First-principles data

Task: estimate the RPBE//r2SCAN+rVV10 result for the reaction Hhfac → hfac* + H* (by O-H scission, with the H going to the surface's N; Hhfac = hexafluoroacetylacetone (enol)) on clean (100) surface of TiN (slab cell with a surface area of 1.16 nm²) (remark: not checked against measurements).
Answer: reaction energy from the separated reactants to the adsorbed products 0.03 eV

Task: estimate the vdW-DF2 result for Ru(acac)3 adsorbed on W(110), with half a layer of O in threefold hollows (2×1) (molecular adsorption, coverage 0.59 nm⁻²) (remark: partly dissociated, with a bond stretched by over 18%).
Answer: shortest O_ads–W_surf bond distance 2.20 angstrom

Task: estimate the r²SCAN result for a Ga atom (neighbours O at 1.81, 1.83, 1.86 and 1.90 Å; nearest metal Zn at 2.93 Å; 3.64 Å from the defect) at interstitial H (charge +1; as a hydroxyl; nearest metals In at 2.6 Å, In at 2.7 Å, Ga at 3.0 Å, Ga at 3.0 Å and Zn at 3.4 Å) in InGaZnO4 in the amorphous state (remark: not checked against measurements; a learned potential made the glass; without the cell's charged background, about 0.2 eV higher per unit of positive charge; with the core hole its sign may differ).
Answer: initial-state ΔBE(Ga 1s) vs. the Ga mean in the defect-free film -0.12 eV and Ga 1s binding energy shift in the initial-state approximation, relative to the same atom without the defect -0.32 eV

Q: What does rev-vdW-DF2//r2SCAN+rVV10 give for tetrakis(dimethylamido)hafnium adsorbed on a full inhibitor layer of (dimethylamino)trimethylsilane (bound by SiMe3(NMe2) + H* → SiC3H9* + C2H7N; 2.7 per nm²) on a-Al2O3 with a surface OH coverage of 7.2 per nm² (slab cell with a surface area of 1.11 nm²) (remark: not checked against measurements; one patch of a glass that a learned potential made; the slab has a lower form)?
A: The E_ads of the molecule (negative = bound) is -0.69 eV.

Task: estimate the r2SCAN+rVV10 result for the reaction Zr* + 4 F* + 2 H2(g) → Zr vacancy + ZrH2F2(g) + 2 HF(g) at a top Zr atom (originally bonded to already come out onto the surface, 6.4 Å from its site, and has 6 F) on fluorinated monoclinic ZrO2(-111), with 18.0 F per nm² (in a rebuilt form of the surface, 1.33 nm² cell) (remark: this method missed its lab check on which materials etch; the surface has many rebuilt forms, and lower ones may exist; the surface is metastable, as it has a lower form).
Answer: overall reaction energy per removed atom 7.16 eV

Task: estimate the PBEsol ΔSCF on r2SCAN+rVV10 geometries result for a Cl atom (bonded to Al and 2 Ni of the surface) of reacted Si2Cl6 (split into Cl5Si2 (on Ni) and Cl (on Al and Ni)) on bare NiAl (110) substrate (coverage = 1.08/nm2) (remark: not checked against measurements; other products may be lower).
Answer: Cl 2p3/2 BE shift (after adding the work function of the surface without adsorbates, reference: Cl attached to Si in Si2Cl6 vapor) -2.61 eV

Q: What does PBEsol ΔSCF on HSE06 geometries give for a Zn atom (bonded to 4 O at 1.97 to 2.06 Å; 2.5 Å from the defect's centre; 2.1 Å into the amorphous InGaZnO4 from the interface) at interstitial H (charge +1; 0.1 Å into the amorphous InGaZnO4 from the interface) in a stack of amorphous SiO2 on amorphous InGaZnO4 (model 2) (remark: atoms' shifts narrowly missed their lab check; one small model of the interface)?
A: The ΔEB(Zn 2p) relative to the same atom in the defect-free system is 0.82 eV, the initial-state part of the defect-induced Zn 2p BE shift (same atom, with vs. without the defect) is 0.74 eV and the screening part of the defect-induced Zn 2p core-level shift (same atom, with vs. without the defect) is 0.08 eV.

Q: What does ωB97M-V//ωB97X-D3(BJ) give for the fragmentation of gaseous ZnCl2⁺ to ZnCl⁺ and a neutral Cl atom (remark: not checked against measurements)?
A: The energy change on dissociation at 0 K is 1.54 eV.

Task: estimate the binary-encounter-Bethe (BEB) theory on Hartree-Fock orbitals with an ωB97M-V threshold result for gaseous MoCp(CO) (name: carbonyl(cyclopentadienyl)molybdenum) (remark: not checked against measurements; Hartree-Fock's electronic state may differ from DFT's; a ground state's spin is unsure).
Answer: peak electron-impact total ionization cross section (TICS) 19.4 Å² and electron energy at which the ionization cross section peaks 74 eV

Q: What does ωB97X-D3(BJ) give for gaseous CrO2F2⁻ (doublet, anion of: difluorodioxochromium)?
A: The zero-point vibrational energy (ZPVE) is 0.296 eV, the lowest harmonic vibrational frequency is 205 cm^-1 and the highest harmonic frequency is 1057 cm^-1.

Q: What does scalar-relativistic MP2 give for an isolated neutral Ar–Au atom pair (lowest electronic state found, relative to the separated-atom limit) (remark: not checked against measurements)?
A: The interaction potential at an internuclear distance of 2.8 Å is 0.104 eV and the interaction potential at an internuclear distance of 3 Å is 0.028 eV.

Q: What does transition-state theory on ωB97M-V//r2SCAN+rVV10 give for the reaction O-H* + Ru(EtCp)2 → O-Ru(EtCp)* + EtCpH (Ru(EtCp)2 = bis(ethylcyclopentadienyl)ruthenium) on 4H-SiC(0001) slab with every top-layer silicon atom terminated by one OH group (cell footprint 0.98 nm², gas pressure set to 10 Pa) (remark: r2SCAN+rVV10 missed its lab check on sticking probabilities; a higher saddle may lie on the way; crowded by its periodic images; on the hexagonally stacked one of this polytype's two terraces; the saddle covers only part of the step)?
A: The Arrhenius activation energy of the surface reaction starting from the adsorbed state at 250 °C is 2.99 eV, the log10 of the surface reaction rate constant relative to the adsorbed state, k in s⁻¹, T = 250 °C is -17.3, the log10(k_rev/s⁻¹) at 250 °C is 10.3 and the log10 of the reaction probability at 250 °C is -27.3.

Task: estimate the rev-vdW-DF2 result for CHCO* dissociation into CH* and CO* on Mo(321) (remark: the saddle has no imaginary mode on a rigid slab).
Answer: C···C distance in the TS, breaking bond 2.42 angstrom, net adsorbate charge at the transition state from Bader analysis -1.74 e and zero-point energy correction to the forward activation energy -0.07 eV

Task: estimate the r2SCAN on r2SCAN+rVV10 geometries result for the adsorbed product of the step Si-H* + Hf(NEt2)4 → Si-Hf(NEt2)3* + HNEt2 on dimerized Si(100) (2×1) with a monolayer of H, one on each dimer atom (coverage = 0.85/nm2) (remark: the product may have lower forms).
Answer: ΔE_vac (adsorbate-covered minus adsorbate-free surface) -0.87 eV

Task: estimate the CCSD(T)//ωB97X-D3(BJ) result for gas-phase dissociative attachment (e + HfH3(SH) → SH + HfH3⁻) (remark: not checked against measurements; a ground state's spin is unsure; spin-contaminated).
Answer: thermodynamic energy threshold E_thr at 0 K 3.70 eV

Q: What does scalar-relativistic r2SCAN give for an isolated neutral K–Mn atom pair (screened-to-unscreened ratio of the internuclear potential, for the lowest state found) (remark: not checked against measurements)?
A: The screening function of the repulsive pair potential at 1.1 Å is 0.00760, the screening function of the repulsive pair potential at 1.2 Å is 0.00556, the screening function of the repulsive pair potential at 1.3 Å is 0.00404, the screening function of the repulsive pair potential at 1.4 Å is 0.00296, the screening function of the repulsive pair potential at 1.5 Å is 0.00221 and the screening function of the repulsive pair potential at 1.6 Å is 0.00168.

Task: estimate the LAK result for AlLuPd (P-62m) (remark: not checked against measurements; the lattice has imaginary phonons at 295 K in one or more functionals).
Answer: product of bulk resistivity and electron mean free path for current along a, with constant mean free path 17.0 ×10⁻¹⁶ Ω m², ρ₀λ product along c (constant mean free path approximation) 7.68 ×10⁻¹⁶ Ω m² and product of bulk resistivity and electron mean free path, averaged over current directions, with constant mean free path 12.1 ×10⁻¹⁶ Ω m²

Q: What does optB88-vdW//rev-vdW-DF2 give for the reaction 1/2 [CoCl2]2(g) + 6 SiH2I2(g) → CoSi2(s) + 3 SiI4(g) + SiCl2(g) + 6 H2(g) (remark: this method missed its lab check, putting depositions too far uphill)?
A: The ΔE_rxn (electronic) is -2.28 eV, the reaction free energy at 200 °C with each gas at 1 bar is -3.66 eV, the reaction free energy at 300 °C with each gas at 1 bar is -3.90 eV and the reaction free energy at 400 °C with each gas at 1 bar is -4.16 eV.

Q: What does r2SCAN+rVV10 with HSE06 band edges give for H incorporated on the Te sublattice (H(Te)) in tellurantimony (antimony telluride) (6c Wyckoff site, 3 Sb neighbors, mean distance 3.00 Å) (remark: a charge may not be stable; a further charge may be stable; this method missed its lab check)?
A: The lowest thermodynamically stable charge state is -1 e.

Task: estimate the ωB97M-V/SMD//B3LYP-D4 with 12 explicit outer waters result for aqueous [Mn(NH3)6]³⁺ (octahedral, quintet).
Answer: net IAO charge on the outer-sphere waters 0.31 e

Task: estimate the LDA on r2SCAN+rVV10 geometries result for a vacuum-separated ZrO2 (112) slab containing 8 cation planes and constructed from the tetragonal structure (space group P42/nmc) (indices in the a, b, c = 3.6, 3.6, 5.2 Å setting, adsorbate-free) (remark: not checked against measurements).
Answer: E(parent bulk) − E(monoclinic P21/c bulk) 54.7 meV per cation

Task: estimate the HSE06 (partly with r2SCAN force constants) + T-matrix and Boltzmann transport result for interstitial Cu in BN (F-43m) (charge -1, no free-carrier scattering) (remark: the same calculation in r2SCAN missed its lab check on dopants that give free carriers; the defect's scattering is probably a little low; from a small supercell, whose images affect the defect strongly).
Answer: lattice thermal conductivity at 300 K for a defect concentration of 1 × 10¹⁷ cm⁻³ 897 W/m-K, lattice thermal conductivity κL (300 K, 1e18 defects/cm³) 843 W/m-K, kL (300 K, defect conc. 1e19 cm⁻³) 617 W/m-K and lattice thermal conductivity at 300 K for a defect concentration of 1 × 10²⁰ cm⁻³ 259 W/m-K

Q: What does RPBE//rev-vdW-DF2 give for SiCl4 on Si-terminated tetragonal WSi2(112) (remark: the same calculation in rev-vdW-DF2 missed its lab check)?
A: The surface binding energy of the adsorbate, Eb (negative if bound) is 0.23 eV and the formation energy referenced to gas-phase HCl, SiH4 and H2 is -2.52 eV.

Q: What does RPBE ΔSCF on r2SCAN+rVV10 geometries give for a C atom (bonded to 3 C and Sc; one of 3 alike) of gaseous tris(methylcyclopentadienyl)scandium (Sc(MeCp)3) (isolated-molecule calculation) (remark: its lab check passed, but lacked some of these elements)?
A: The EB(C 1s) (E_vac = 0, calibrated to one experimental line) is 289.58 eV and the C 1s chemical shift referenced to the carbon atom bonded to 4 H in the free CH4 molecule is -1.26 eV.

Q: What does r²SCAN give for a Ga atom (bonded to 4 O; 3.14 Å from the defect) at an O vacancy (charge +2; the missing O was bonded to 1 Ga and 2 Zn; nearest metals Zn at 1.9 Å, Zn at 2.1 Å, Ga at 2.6 Å, Ga at 3.1 Å and Zn at 3.2 Å) in amorphous In-Ga-Zn oxide (In:Ga:Zn = 1:1:2) (remark: not checked against measurements; a learned potential made the glass; without the cell's charged background, about 0.2 eV higher per unit of positive charge; with the core hole its sign may differ)?
A: The initial-state ΔBE(Ga 1s) vs. the Ga mean in the defect-free film is 0.14 eV and the Ga 1s binding energy shift in the initial-state approximation, relative to the same atom without the defect is 0.22 eV.

Task: estimate the optB88-vdW//r2SCAN+rVV10 result for the reaction Mo(CO)6 → Mo(CO)5* + CO at a full inhibitor layer of CF3COOH (bound by CF3COOH + OH* → C2O2F3* + H2O; 3.4 per nm²), less one molecule per cell, on amorphous SiO2 with 4.1 OH per nm² (1.45 nm² cell) (remark: not checked against measurements; one patch of a glass that a learned potential made; the slab has a lower form).
Answer: transition-state energy referenced to the reactants at infinite separation 0.54 eV, barrier height measured from the adsorbed state 1.36 eV, change in transition-state energy due to the inhibitor (inhibited − uninhibited, most favorable site on each) 0.40 eV, reaction energy from the separated reactants to the adsorbed products 0.15 eV and E(separated products) − E(separated reactants) 0.46 eV

Task: estimate the harmonic transition-state theory on RPBE//rev-vdW-DF2 result for the reaction AlCl2I* → AlClI* + Cl* on Al/Ir-terminated IrAl(110) (remark: the saddle has no imaginary mode on a rigid slab; the saddle is mainly another motion than the bond's breaking).
Answer: log10 of the forward rate constant in s⁻¹ at 200 °C 7.3, log10 of the forward rate constant in s⁻¹ at 300 °C 8.2, log10 of the forward rate constant in s⁻¹ at 400 °C 8.8, common logarithm of the rate constant of the back reaction in s⁻¹ per site, at 300 °C and unit coverages 10.8 and log10 of the reactive sticking coefficient at 300 °C 0.0

Q: What does r2SCAN+rVV10 give for the band of the Si-I stretch of I bonded to Si (mixed with the skeletal bend at SiH2 bonded to I and N; one mode per cell) at the reacting site after the step N-H* + SiH2I2 → N-SiH2I* + HI on β-Si3N4(0001) with 6.0 NH2 and 6.0 NH per nm² (1.5 nm² cell) (remark: not checked against measurements; the product may have lower forms; less sure, as it couples to atoms that were held)?
A: The out-of-plane IR intensity per cell is 8.7 km/mol.

Q: What does r²SCAN give for Hf_Si–V_Si defect complex in dihafnium silicide (I4/mcm) (remark: this method missed its lab check on diffusion in compounds)?
A: The effective formation energy at 300 °C and exact stoichiometry is 5.74 eV.

Task: estimate the transition-state theory on ωB97M-V//PBE0-D3(BJ) result for the gas-phase reaction Te(tBu)2 + HF → Te(tBu)F + isobutane (remark: not checked against measurements; the barrier from the reactants' complex may be much higher).
Answer: log10 of the pseudo-first-order rate constant in s⁻¹ at 100 Pa of co-reactant and 200 °C -19.0, log10 of the pseudo-first-order rate constant in s⁻¹ at 100 Pa of co-reactant and 300 °C -15.1 and log10 of the pseudo-first-order rate constant in s⁻¹ at 100 Pa of co-reactant and 400 °C -12.4

Q: What does r²SCAN give for the 10 non-hydroxyl O atoms (those within 4 Å of the defect) at interstitial H (charge +1; as a hydroxyl; nearest metals Zn at 2.4 Å, In at 2.6 Å, Zn at 2.6 Å, Ga at 2.7 Å and In at 2.8 Å) in amorphous oxide with a metal composition of In:Ga:Zn = 2:1:1 (remark: not checked against measurements; a learned potential made the glass; includes a lasting rearrangement of the glass; without the cell's charged background, about 0.2 eV higher per unit of positive charge)?
A: The average initial-state O 1s core-level binding energy shift relative to the same atoms in the defect-free structure is -0.15 eV.

Task: estimate the HSE06+D3(BJ)//r2SCAN+rVV10 result for Mo_6/ML-MoTe2 (ML = monolayer) (most stable configuration found, no reaction with the surface) (remark: the same calculation in r2SCAN+rVV10 missed its lab check; an atom lies within the surface; includes the cost of raising sunken adatoms to the surface; rests on an intact structure that is metastable against reacting with the surface; the program warned about an electronic state).
Answer: binding energy per atom relative to isolated adatoms (positive = bound) -0.57 eV